Q: What does optB86b-vdW on r2SCAN geometries give for Ru impurity in AlSc (No. 221) (rich limits from the elemental reference phases or the onset of spontaneous vacancy formation, neglecting secondary compound phases) (remark: the same calculation in r2SCAN missed its lab check; may not be converged with the cell's size; this route is in doubt)?
A: The equilibrium activation energy Q for diffusion via Sc vacancies in the Sc-rich limit, measured from its lowest-energy site is 4.52 eV and the equilibrium activation energy Q for diffusion via Sc vacancies in the Al-rich limit, measured from its lowest-energy site is 1.66 eV.